Simulation summary

Calculations on As on Si's site next to F on O's site in alpha-quartz SiO2 (space group P3221) (charge +1, spin 1/2, about C1 symmetry, nucleus: O with 1 Si at 1.67 Å and 1 As at 1.71 Å, 1.71 Å from the atom with the most spin) with DFT-HSE06 (remark: this charge is never the stable one) yield an integrated p spin density inside the atomic PAW sphere of 0.137 electrons.
Calculations on interstitial C in monoclinic HfO2 (space group P21/c) (charge -1, spin 1/2, about C1 symmetry, nucleus: O with 4 Hf at 2.15 to 2.27 Å, 2.68 Å from the atom with the most spin) with DFT-HSE06 (remark: this charge is never the stable one) yield an integrated p spin density inside the atomic PAW sphere of 0.032 electrons.